Simulation summary

According to DFT (r2SCAN), an H atom (neighbours Ga at 1.55 Å (which has 4 O), In at 2.02 Å (6 O); nearest O at 2.23 and 2.39 Å) at interstitial H (charge -1; as H on metal; nearest metals Ga at 1.5 Å, In at 2.0 Å, In at 2.8 Å, Ga at 3.1 Å and In at 3.5 Å) in amorphous InGaO_x (In/Ga = 1/1) (remark: such values missed their lab check, which had only other elements; a learned potential made the glass; usually not the lowest form at this charge) has an electric quadrupole coupling constant C_Q of the ²H nucleus of 0.103 MHz and an electric field gradient asymmetry parameter of 0.11.
According to HSE06 on r2SCAN geometries, an H atom (neighbours Zn at 1.67 Å (which has 4 O), Zn at 1.96 Å (4 O), In at 1.96 Å (6 O); nearest O at 2.34 and 2.43 Å) at interstitial H (charge -1; as H on metal; nearest metals Zn at 1.7 Å, Zn at 2.0 Å, In at 2.0 Å, In at 2.8 Å and Zn at 3.3 Å) in amorphous In-Zn oxide (In:Zn = 1:2) (remark: such values missed their lab check, which had only other elements; a learned potential made the glass; it may ionize in a larger cell; usually not the lowest form at this charge) has an electric quadrupole coupling constant C_Q of the ²H nucleus of 0.046 MHz and an electric field gradient asymmetry parameter of 0.80.
At the LAK on r2SCAN geometries level, an H atom (of a hydroxyl; nearest O at 0.992 and 1.77 Å; its O has Ga at 1.91 Å (which has 4 O), Ga at 1.95 Å (5 O)) at interstitial H (charge +1; as a hydroxyl; nearest metals Ga at 2.3 Å, Ga at 2.5 Å, Ga at 2.6 Å, Ga at 2.7 Å and Ga at 2.9 Å) in amorphous InGaO_x (In/Ga = 1/5) (remark: such values missed their lab check, which had only other elements; a learned potential made the glass) shows an electric quadrupole coupling constant C_Q of the ²H nucleus of 0.211 MHz and an electric field gradient asymmetry parameter of 0.08.
At the HSE06 on r2SCAN geometries level, an H atom (of a hydroxyl; nearest O at 0.980 and 2.15 Å; its O has Zn at 2.11 Å (which has 4 O), In at 2.17 Å (5 O), In at 2.34 Å (6 O)) at interstitial H (charge +1; as a hydroxyl; nearest metals Zn at 2.4 Å, In at 2.5 Å, Zn at 2.7 Å, In at 2.8 Å and Ga at 2.8 Å) in amorphous InGaZnO_x (In/Ga/Zn molar ratio 3/1/2) (remark: such values missed their lab check, which had only other elements; a learned potential made the glass) shows an electric quadrupole coupling constant C_Q of the ²H nucleus of 0.255 MHz and an electric field gradient asymmetry parameter of 0.05.
According to DFT (r2SCAN), an H atom (of a hydroxyl; nearest O at 0.986 and 1.79 Å; its O has Ga at 1.94 Å (which has 4 O), Zn at 2.03 Å (4 O), Zn at 2.28 Å (5 O)) at interstitial H (charge -1; as a hydroxyl; nearest metals Zn at 2.4 Å, Ga at 2.4 Å, Zn at 2.4 Å, Zn at 2.7 Å and Ga at 3.1 Å) in amorphous InGaZnO_x (In/Ga/Zn molar ratio 2/1/3) (remark: such values missed their lab check, which had only other elements; a learned potential made the glass; it may ionize in a larger cell; metals trap two of the electrons, and in HSE06 such forms are almost never as stable as charge +1) has an electric quadrupole coupling constant C_Q of the ²H nucleus of 0.227 MHz and an electric field gradient asymmetry parameter of 0.04.
According to DFT (r2SCAN), an H atom (neighbours Ga at 1.59 Å (which has 3 O), Zn at 2.18 Å (3 O); nearest O at 2.81 and 2.85 Å) at an O vacancy holding one H (charge -1; as H on metal; the missing O was bonded to 2 Ga and 1 Zn; nearest metals Ga at 1.9 Å, Zn at 2.1 Å, Ga at 2.6 Å, Zn at 3.0 Å and Zn at 3.1 Å) in amorphous Ga-Zn oxide (Ga:Zn = 1:1) (remark: such values missed their lab check, which had only other elements; a learned potential made the glass; metals trap two of the electrons) has an electric quadrupole coupling constant C_Q of the ²H nucleus of 0.070 MHz and an electric field gradient asymmetry parameter of 0.08.
According to DFT (r2SCAN), an H atom (neighbours Ga at 1.60 Å (which has 3 O), Zn at 1.82 Å (4 O); nearest O at 2.62 and 2.63 Å) at an O vacancy holding two H (charge 0; as two H on metals; the missing O was bonded to 2 Ga and 1 Zn; nearest metals Ga at 1.7 Å, Ga at 1.9 Å, Zn at 2.0 Å, Zn at 3.0 Å and Ga at 3.1 Å) in amorphous GaZnO_x (Ga/Zn = 2/1) (remark: such values missed their lab check, which had only other elements; a learned potential made the glass) has an electric quadrupole coupling constant C_Q of the ²H nucleus of 0.074 MHz and an electric field gradient asymmetry parameter of 0.30.
According to LAK on r2SCAN geometries, an H atom (neighbours Zn at 1.80 Å (which has 5 O), In at 1.93 Å (4 O); nearest O at 2.59 and 2.71 Å) at an O vacancy holding one H (charge -1; as H on metal; the missing O was bonded to 2 In, 1 Ga and 1 Zn; nearest metals Zn at 2.0 Å, Ga at 2.1 Å, In at 2.3 Å, In at 2.5 Å and In at 3.2 Å) in amorphous InGaZnO_x (In/Ga/Zn molar ratio 3/1/1) (remark: such values missed their lab check, which had only other elements; a learned potential made the glass; it may ionize in a larger cell; metals trap two of the electrons, and in HSE06 such forms are almost never as stable as charge +1) has an electric quadrupole coupling constant C_Q of the ²H nucleus of 0.058 MHz and an electric field gradient asymmetry parameter of 0.14.
At the HSE06 on r2SCAN geometries level, an H atom (neighbours Ga at 1.62 Å (which has 2 O), Zn at 1.75 Å (4 O); nearest O at 2.21 and 2.47 Å) at an O vacancy with one H 2.6 Å away (charge -1; as H on metal; the missing O was bonded to 1 In, 1 Ga and 1 Zn; the metals nearest to the vacant site are In at 1.5 Å, Ga at 1.6 Å, Ga at 2.6 Å, Ga at 3.5 Å and Ga at 3.6 Å) in am-InGaZnO₄ (remark: such values missed their lab check, which had only other elements; a learned potential made the glass; the structure isn't a minimum in HSE06; metals trap two of the electrons, and in HSE06 such forms are almost never as stable as charge +1) shows an electric quadrupole coupling constant C_Q of the ²H nucleus of 0.080 MHz and an electric field gradient asymmetry parameter of 0.35.
At the HSE06 on r2SCAN geometries level, an H atom (neighbours Zn at 1.60 Å (which has 3 O), Zn at 1.71 Å (3 O); nearest O at 2.83 and 2.91 Å) at an O vacancy holding one H (charge +1; as H on metal; the missing O was bonded to 1 In and 2 Zn; nearest metals Zn at 1.8 Å, Zn at 1.9 Å, In at 2.4 Å, In at 3.4 Å and Zn at 3.5 Å) in amorphous InZnO_x (In/Zn = 1/1) (remark: such values missed their lab check, which had only other elements; a learned potential made the glass) shows an electric quadrupole coupling constant C_Q of the ²H nucleus of 0.065 MHz and an electric field gradient asymmetry parameter of 0.51.
At the DFT (r2SCAN) level, an H atom (neighbours In at 1.80 Å (which has 5 O), In at 2.36 Å (5 O); nearest O at 2.77 and 2.83 Å) at an O vacancy holding one H (charge +1; as H on metal; the missing O was bonded to 3 In; nearest metals In at 2.0 Å, In at 2.5 Å, In at 3.2 Å, In at 3.3 Å and Ga at 3.5 Å) in amorphous In-Ga-Zn oxide (In:Ga:Zn = 3:2:1) (remark: such values missed their lab check, which had only other elements; a learned potential made the glass) shows an electric quadrupole coupling constant C_Q of the ²H nucleus of 0.043 MHz and an electric field gradient asymmetry parameter of 0.25.
According to LAK on r2SCAN geometries, an H atom (of a hydroxyl; nearest O at 0.982 and 1.81 Å; its O has Zn at 1.99 Å (which has 4 O), In at 2.17 Å (6 O), Ga at 2.27 Å (5 O)) at interstitial H (charge +1; as a hydroxyl; nearest metals Zn at 2.3 Å, Ga at 2.6 Å, Ga at 2.7 Å, In at 2.9 Å and Zn at 2.9 Å) in amorphous In-Ga-Zn oxide (In:Ga:Zn = 1:1:4) (remark: such values missed their lab check, which had only other elements; a learned potential made the glass) has an electric quadrupole coupling constant C_Q of the ²H nucleus of 0.242 MHz and an electric field gradient asymmetry parameter of 0.01.
According to HSE06 on r2SCAN geometries, an H atom (neighbours Ga at 1.73 Å (which has 4 O), In at 2.04 Å (5 O); nearest O at 2.60 and 2.83 Å) at an O vacancy holding two H (charge +2; as one H on metal and a hydroxyl; the missing O was bonded to 1 In, 1 Ga and 1 Zn; nearest metals Ga at 2.0 Å, In at 2.2 Å, Zn at 2.2 Å, Ga at 3.2 Å and Ga at 3.8 Å) in amorphous InGaZnO_x (In/Ga/Zn molar ratio 1/4/1) (remark: such values missed their lab check, which had only other elements; a learned potential made the glass) has an electric quadrupole coupling constant C_Q of the ²H nucleus of 0.056 MHz and an electric field gradient asymmetry parameter of 0.25.
At the DFT (r2SCAN) level, an H atom (neighbours Ga at 1.63 Å (which has 4 O); nearest O at 2.48 and 2.64 Å) at an O vacancy holding one H (charge -1; as H on metal; the missing O was bonded to 1 In, 2 Ga and 1 Zn; nearest metals Ga at 1.6 Å, Ga at 1.8 Å, Zn at 2.5 Å, In at 2.8 Å and Ga at 3.3 Å) in amorphous InGaZnO_x (In/Ga/Zn molar ratio 2/3/1) (remark: such values missed their lab check, which had only other elements; a learned potential made the glass; metals trap two of the electrons, and in HSE06 such forms are almost never as stable as charge +1) shows an electric quadrupole coupling constant C_Q of the ²H nucleus of 0.055 MHz and an electric field gradient asymmetry parameter of 0.10.
According to HSE06 on r2SCAN geometries, an H atom (neighbours In at 1.99 Å (which has 3 O), In at 2.09 Å (5 O), In at 2.31 Å (5 O); nearest O at 2.42 and 2.48 Å) at an O vacancy with one H 2.6 Å away (charge -1; as H on metal; the missing O was bonded to 3 In; the metals nearest to the vacant site are In at 1.6 Å, In at 2.2 Å, In at 2.5 Å, In at 2.8 Å and Ga at 3.0 Å) in amorphous In-Ga oxide (In:Ga = 3:1) (remark: such values missed their lab check, which had only other elements; a learned potential made the glass; it may ionize in a larger cell; metals trap two of the electrons, and in HSE06 such forms are almost never as stable as charge +1) has an electric quadrupole coupling constant C_Q of the ²H nucleus of -0.030 MHz and an electric field gradient asymmetry parameter of 0.71.
According to LAK on r2SCAN geometries, an H atom (neighbours Ga at 1.61 Å (which has 3 O), Ga at 1.83 Å (4 O); nearest O at 2.50 and 2.50 Å) at an O vacancy holding two H (charge +2; as one H on metal and a hydroxyl; the missing O was bonded to 2 In and 2 Ga; nearest metals Ga at 1.8 Å, Ga at 1.9 Å, In at 2.7 Å, In at 3.2 Å and Ga at 3.5 Å) in amorphous InGaO_x (In/Ga = 2/1) (remark: such values missed their lab check, which had only other elements; a learned potential made the glass; includes a lasting rearrangement of the glass) has an electric quadrupole coupling constant C_Q of the ²H nucleus of 0.082 MHz and an electric field gradient asymmetry parameter of 0.34.
At the HSE06 on r2SCAN geometries level, an H atom (of a hydroxyl; nearest O at 0.975 and 1.91 Å; its O has Ga at 2.12 Å (which has 5 O), In at 2.15 Å (5 O), In at 2.27 Å (6 O)) at interstitial H (charge -1; as a hydroxyl; nearest metals In at 2.4 Å, Ga at 2.5 Å, In at 2.8 Å, In at 2.8 Å and In at 3.2 Å) in amorphous InGaZnO_x (In/Ga/Zn molar ratio 2/1/1) (remark: such values missed their lab check, which had only other elements; a learned potential made the glass; it may ionize in a larger cell; metals trap two of the electrons, and in HSE06 such forms are almost never as stable as charge +1; includes a lasting rearrangement of the glass) shows an electric quadrupole coupling constant C_Q of the ²H nucleus of 0.267 MHz and an electric field gradient asymmetry parameter of 0.03.
According to DFT (r2SCAN), an H atom (of a hydroxyl; nearest O at 1.006 and 1.57 Å; its O has Ga at 1.87 Å (which has 4 O), In at 2.16 Å (5 O)) at interstitial H (charge +1; as a hydroxyl; nearest metals Ga at 2.5 Å, Zn at 2.6 Å, Ga at 2.7 Å, In at 2.7 Å and In at 2.8 Å) in amorphous In-Ga-Zn oxide (In:Ga:Zn = 1:1:2) (remark: such values missed their lab check, which had only other elements; a learned potential made the glass; includes a lasting rearrangement of the glass) has an electric quadrupole coupling constant C_Q of the ²H nucleus of 0.172 MHz and an electric field gradient asymmetry parameter of 0.09.
At the LAK on r2SCAN geometries level, an H atom (neighbours Ga at 1.67 Å (which has 2 O), Zn at 1.84 Å (3 O); nearest O at 2.73 and 2.77 Å) at an O vacancy holding two H (charge 0; as two H on metals; the missing O was bonded to 1 In, 1 Ga and 2 Zn; nearest metals Ga at 1.6 Å, Zn at 1.9 Å, In at 2.5 Å, Zn at 2.7 Å and Zn at 3.4 Å) in amorphous InGaZnO_x (In/Ga/Zn molar ratio 4/2/3) (remark: such values missed their lab check, which had only other elements; a learned potential made the glass) shows an electric quadrupole coupling constant C_Q of the ²H nucleus of 0.050 MHz and an electric field gradient asymmetry parameter of 0.54.
At the DFT (r2SCAN) level, an H atom (neighbours Zn at 1.65 Å (which has 4 O); nearest O at 2.48 and 2.65 Å; H at 1.49 Å) at two interstitial H from a split H2 (charge 0; as one H on metal and a hydroxyl; the metals nearest to either H are Zn at 1.6 Å, Zn at 2.4 Å, In at 2.5 Å, Zn at 2.6 Å and In at 2.7 Å) in amorphous In-Zn oxide (In:Zn = 2:1) (remark: such values missed their lab check, which had only other elements; a learned potential made the glass) shows an electric quadrupole coupling constant C_Q of the ²H nucleus of 0.042 MHz and an electric field gradient asymmetry parameter of 0.34.
At the HSE06 on r2SCAN geometries level, an H atom (neighbours Ga at 1.66 Å (which has 3 O), In at 1.95 Å (4 O); nearest O at 2.70 and 2.77 Å) at an O vacancy holding one H (charge +1; as H on metal; the missing O was bonded to 1 In and 2 Ga; nearest metals Ga at 1.7 Å, In at 2.2 Å, Ga at 2.4 Å, In at 3.2 Å and Ga at 3.6 Å) in amorphous In-Ga oxide (In:Ga = 1:2) (remark: such values missed their lab check, which had only other elements; a learned potential made the glass) shows an electric quadrupole coupling constant C_Q of the ²H nucleus of 0.072 MHz and an electric field gradient asymmetry parameter of 0.24.
At the HSE06 on r2SCAN geometries level, an H atom (of a hydroxyl; nearest O at 1.003 and 1.68 Å; its O has In at 2.12 Å (which has 6 O), In at 2.24 Å (4 O), In at 2.50 Å (6 O)) at interstitial H (charge -1; as a hydroxyl; nearest metals Zn at 2.4 Å, In at 2.6 Å, In at 2.9 Å, In at 3.0 Å and In at 3.0 Å) in amorphous InZnO_x (In/Zn = 5/1) (remark: such values missed their lab check, which had only other elements; a learned potential made the glass; the structure isn't a minimum in HSE06; it may ionize in a larger cell; metals trap two of the electrons, and in HSE06 such forms are almost never as stable as charge +1; includes a lasting rearrangement of the glass) shows an electric quadrupole coupling constant C_Q of the ²H nucleus of 0.186 MHz and an electric field gradient asymmetry parameter of 0.05.
At the HSE06 on r2SCAN geometries level, an H atom (neighbours Ga at 1.56 Å (which has 4 O), Ga at 1.86 Å (4 O); nearest O at 2.24 and 2.51 Å) at an O vacancy with one H 2.9 Å away (charge -1; as H on metal; the missing O was bonded to 2 Ga and 1 Zn; the metals nearest to the vacant site are In at 2.1 Å, In at 2.1 Å, Zn at 2.2 Å, Zn at 3.3 Å and Ga at 3.4 Å) in amorphous InGaZnO_x (In/Ga/Zn molar ratio 2/1/2) (remark: such values missed their lab check, which had only other elements; a learned potential made the glass; it may ionize in a larger cell; metals trap two of the electrons, and in HSE06 such forms are almost never as stable as charge +1; includes a lasting rearrangement of the glass) shows an electric quadrupole coupling constant C_Q of the ²H nucleus of 0.084 MHz and an electric field gradient asymmetry parameter of 0.26.
According to LAK on r2SCAN geometries, an H atom (of a hydroxyl; nearest O at 0.968 and 2.51 Å; its O has Zn at 2.05 Å (which has 4 O), Ga at 2.19 Å (5 O), Zn at 2.19 Å (5 O)) at interstitial H (charge -1; as a hydroxyl; nearest metals Zn at 2.5 Å, Zn at 2.6 Å, Ga at 2.7 Å, Zn at 2.7 Å and Ga at 2.7 Å) in amorphous GaZnO_x (Ga/Zn = 1/2) (remark: such values missed their lab check, which had only other elements; a learned potential made the glass; metals trap two of the electrons, and in HSE06 such forms are almost never as stable as charge +1; includes a lasting rearrangement of the glass) has an electric quadrupole coupling constant C_Q of the ²H nucleus of 0.298 MHz and an electric field gradient asymmetry parameter of 0.04.
At the HSE06 on r2SCAN geometries level, an H atom (neighbours In at 1.88 Å (which has 4 O), In at 1.93 Å (5 O); nearest O at 2.67 and 2.71 Å) at an O vacancy holding one H (charge +1; as H on metal; the missing O was bonded to 4 In; nearest metals In at 1.9 Å, In at 2.2 Å, In at 2.2 Å, In at 2.7 Å and In at 3.4 Å) in am-In₂O₃ (remark: such values missed their lab check, which had only other elements; a learned potential made the glass) shows an electric quadrupole coupling constant C_Q of the ²H nucleus of 0.057 MHz and an electric field gradient asymmetry parameter of 0.27.
At the LAK on r2SCAN geometries level, an H atom (neighbours Ga at 1.64 Å (which has 3 O), Zn at 1.87 Å (4 O); nearest O at 2.70 and 2.71 Å) at an O vacancy holding two H (charge +2; as one H on metal and a hydroxyl; the missing O was bonded to 2 Ga and 1 Zn; nearest metals Ga at 1.8 Å, Zn at 1.9 Å, Ga at 2.8 Å, Ga at 3.2 Å and In at 3.5 Å) in amorphous In-Ga-Zn oxide (In:Ga:Zn = 10:1:1) (remark: such values missed their lab check, which had only other elements; a learned potential made the glass) shows an electric quadrupole coupling constant C_Q of the ²H nucleus of 0.067 MHz and an electric field gradient asymmetry parameter of 0.22.
According to LAK on r2SCAN geometries, an H atom (neighbours In at 1.90 Å (which has 4 O), In at 2.09 Å (5 O); nearest O at 2.54 and 2.65 Å) at an O vacancy holding two H (charge +2; as one H on metal and a hydroxyl; the missing O was bonded to 3 In and 1 Zn; nearest metals In at 2.2 Å, In at 2.4 Å, Zn at 2.5 Å, In at 3.1 Å and In at 3.2 Å) in amorphous InGaZnO_x (In/Ga/Zn molar ratio 1/3/6) (remark: such values missed their lab check, which had only other elements; a learned potential made the glass) has an electric quadrupole coupling constant C_Q of the ²H nucleus of 0.035 MHz and an electric field gradient asymmetry parameter of 0.69.
At the HSE06 on r2SCAN geometries level, an H atom (neighbours In at 1.84 Å (which has 5 O), In at 2.00 Å (5 O); nearest O at 2.66 and 2.83 Å) at an O vacancy holding one H (charge +1; as H on metal; the missing O was bonded to 3 In; nearest metals In at 2.1 Å, In at 2.2 Å, In at 2.9 Å, In at 3.7 Å and In at 3.7 Å) in amorphous InGaZnO_x (In/Ga/Zn molar ratio 4/1/1) (remark: such values missed their lab check, which had only other elements; a learned potential made the glass; the sign means little, as η is near 1) shows an electric quadrupole coupling constant C_Q of the ²H nucleus of 0.039 MHz and an electric field gradient asymmetry parameter of 0.90.
According to LAK on r2SCAN geometries, an H atom (of a hydroxyl; nearest O at 0.976 and 1.94 Å; its O has Ga at 1.91 Å (which has 4 O), Ga at 2.05 Å (6 O), Ga at 2.30 Å (6 O)) at interstitial H (charge +1; as a hydroxyl; nearest metals Ga at 2.3 Å, Ga at 2.4 Å, Ga at 2.7 Å, Ga at 2.7 Å and Ga at 3.0 Å) in am-Ga₂O₃ (remark: such values missed their lab check, which had only other elements; a learned potential made the glass) has an electric quadrupole coupling constant C_Q of the ²H nucleus of 0.260 MHz and an electric field gradient asymmetry parameter of 0.06.
According to DFT (r2SCAN), an H atom (neighbours Zn at 1.68 Å (which has 3 O), In at 1.98 Å (5 O); nearest O at 2.80 and 2.84 Å) at an O vacancy holding one H (charge -1; as H on metal; the missing O was bonded to 2 In, 1 Ga and 1 Zn; nearest metals Zn at 1.9 Å, In at 2.3 Å, In at 2.3 Å, Ga at 2.5 Å and In at 3.4 Å) in amorphous InGaZnO_x (In/Ga/Zn molar ratio 1/2/1) (remark: such values missed their lab check, which had only other elements; a learned potential made the glass; it may ionize in a larger cell; metals trap two of the electrons, and in HSE06 such forms are almost never as stable as charge +1) has an electric quadrupole coupling constant C_Q of the ²H nucleus of 0.048 MHz and an electric field gradient asymmetry parameter of 0.64.
According to LAK on r2SCAN geometries, an H atom (neighbours Zn at 1.70 Å (which has 3 O), Zn at 1.79 Å (4 O); nearest O at 2.50 and 2.61 Å) at an O vacancy with one H 2.4 Å away (charge -1; as H on metal; the missing O was bonded to 1 In and 3 Zn; the metals nearest to the vacant site are In at 1.7 Å, Zn at 1.8 Å, Zn at 2.0 Å, Zn at 2.3 Å and In at 3.3 Å) in amorphous In-Zn oxide (In:Zn = 1:3) (remark: such values missed their lab check, which had only other elements; a learned potential made the glass; it may ionize in a larger cell; metals trap two of the electrons, and in HSE06 such forms are almost never as stable as charge +1; the sign means little, as η is near 1) has an electric quadrupole coupling constant C_Q of the ²H nucleus of -0.032 MHz and an electric field gradient asymmetry parameter of 0.93.